First-principles data

## Mg<sub>2</sub>WRh<sub>3</sub> (P4/mmm, No. 123), substitutional Au impurity at the Rh site (AuRh) (next to 8 Mg and 4 Rh), 1 out of 12
r2SCAN+SOC results
substitution energy E<sub>sub</sub>: -0.52 eV

## InCu3Ga4O8 (Pmm2), Si substituting for Ga (site 1 of 2), 1 in 8
HSE06 results
substitution energy E<sub>sub</sub>: -1.46 eV

## Nb<sub>3</sub>TiC<sub>2</sub>Sn<sub>2</sub> (P3m1, No. 156), substitutional As impurity at the Sn site (AsSn) (next to 6 Nb and 6 Sn), 1 out of 8
HSE06 results
substitution energy E<sub>sub</sub>: -0.37 eV

## H8CdCuO4Cl4 (P-1), F substituting for Cl (2-fold site), 1 in 12
PBEsol results
substitution energy E<sub>sub</sub>: -1.33 eV

## La2Ag3GaAl4 (P-4m2), Ge substituting for Ga, 1 in 4
PET-MAD-S 1.6 (machine-learned potential) results
substitution energy E<sub>sub</sub>: 0.06 eV

## Ta3W4Cr (P4/mmm), Mo substituting for W (14-fold site), 1 in 16
HSE06 results
substitution energy E<sub>sub</sub>: -0.04 eV

## Rh<sub>3</sub>NiAl<sub>4</sub> (P4/mmm, No. 123), substitutional Cu impurity at the Rh site (CuRh) (14-fold site), 1 out of 12
PBEsol results
substitution energy E<sub>sub</sub>: 1.73 eV

## Mg<sub>2</sub>Pt<sub>9</sub>Sb (P4/mmm, No. 123), substitutional Cd impurity at the Mg site (CdMg), 1 out of 8
r2SCAN+SOC results
remark: doubtful: it includes the strain energy of another functional's geometry
substitution energy E<sub>sub</sub>: 1.61 eV

## Ge7Si3 (I-4m2), Sb substituting for Ge (site 3 of 4), 1 in 21
r2SCAN+rVV10 results
remark: doubtful: it includes the strain energy of another functional's geometry
substitution energy E<sub>sub</sub>: 1.15 eV

## Sr3Au9Ag2 (C2/m), Ga substituting for Au (8-fold site), 1 in 18
r2SCAN+rVV10 results
remark: doubtful: it includes the strain energy of another functional's geometry
substitution energy E<sub>sub</sub>: -0.13 eV

## MnSn<sub>2</sub> (I4/mcm, No. 140), substitutional Ta impurity at the Mn site (TaMn), 1 out of 8
PBEsol results
remark: doubtful
substitution energy E<sub>sub</sub>: 0.11 eV

## Pd3Ni3GeSi2 (P31m), Sb substituting for Si, 1 in 6
PBEsol results
substitution energy E<sub>sub</sub>: 1.17 eV

## Mg4La2PtPd (Amm2), Y substituting for La (next to 10 Mg and 3 Pd), 1 in 6
MACE-MPA-0 (machine-learned potential) results
substitution energy E<sub>sub</sub>: 0.08 eV

## HfWTi2C4 (R-3m), P substituting for C (next to 3 Hf and 3 Ti), 1 in 16
r2SCAN+SOC results
substitution energy E<sub>sub</sub>: 1.19 eV

## In<sub>2</sub>Ga<sub>4</sub>Te<sub>5</sub>Se, substitutional As impurity at the Te site (AsTe) (site 3 of 5) in a sheet, 1 out of 15
r²SCAN results
substitution energy E<sub>sub</sub>: 1.46 eV

## Cu2GaAlO4 (Imm2), Hg substituting for Cu (site 2 of 3), 1 in 8
BLYP results
remark: doubtful: it includes the strain energy of another functional's geometry
substitution energy E<sub>sub</sub>: 1.29 eV